Simulation summary

Task: estimate the HISS result for the (10-10) face of AuNiPd2 (space group R-3m, rhombohedral) (slab thickness = 6.4 Å) (remark: doubtful).
Answer: work function Φ 4.73 eV